DFT results

Task: estimate the DFT-r2SCAN result for a slab model of the (010) surface of PdNi2P (thickness ≈ 8 Å, indices referred to the ordered cell).
Answer: electronic density of states near the Fermi level (within about 0.2 eV) 0.579 states/eV per atom

Q: What does rVV10 give for the (110) facet of CsCl-type USb (t_film = 15.6 Å)?
A: The WF is 4.03 eV.

Task: estimate the DFT-r2SCAN result for Al on the Cd site (Al_Cd) in Cu2CdGeSe4 (space group Pc) (1-in-4 replacement).
Answer: ΔE_sub 0.15 eV

Q: What does DFT-PBEsol give for Na on the Sn site (Na_Sn) in Cr3Si-type Mo3Sn (1-in-8 replacement)?
A: The electronic density of states near the Fermi level (within about 0.4 eV) is 0.558 states/eV per atom.

Q: What does DFT-HSE06 give for Pb2RuBiO6 (space group P21/c) (remark: not the ground state)?
A: The magnetization M is 0.30 μ_B/atom.

Task: estimate the HISS result for W on the Ti site (W_Ti) in ZrTiSe4 (space group P2/m) (1-in-4 replacement).
Answer: electronic density of states near the Fermi level (within about 0.4 eV) 0.148 states/eV per atom

Q: What does r2SCAN+rVV10 give for an ultrathin sheet of HfZrS2Se2 (space group C2/m) (2 layers thick)?
A: The cleavage energy E_cl is 0.31 J/m2.

Task: estimate the optB88-vdW result for the (110) surface of ZrPd5In4 (space group P4/mmm) (9.4 Å film) (remark: doubtful).
Answer: electronic density of states near the Fermi level (within about 0.2 eV) 0.464 states/eV per atom

Task: estimate the DFT-PBEsol result for a neutral Pt-on-Zn antisite (site 3 of 3) in PtZn3 (space group C2/m) (32-atom cell).
Answer: electronic density of states near the Fermi level (within about 0.4 eV) 0.314 states/eV per atom

Q: What does PET-OMat-S (machine-learned potential) give for a neutral Al vacancy (site 3 of 5) in Zn3GaAl12 (space group P4/mmm) (32-atom cell, from the pure elements)?
A: The energy of formation is 0.39 eV.

Task: estimate the DFT-HSE06 result for Fe on the Ru site (Fe_Ru) in Sc4RuPd3 (space group P4/mmm) (1-in-4 replacement).
Answer: electronic density of states near the Fermi level (within about 0.4 eV) 0.407 states/eV per atom

Q: What does AM05 give for the (100) surface of Cs2VOF5 (space group I4mm) (12.4 Å film)?
A: The theoretical smallest direct gap is 2.692 eV.